At the rigid-ion Morse (force field) level, 2H-ScCuO2 (ε_[0001] = +1.5%, uniaxial) shows a strain energy of 4.094 meV/atom and a uniaxial normal stress (compression negative) of 6.786 GPa.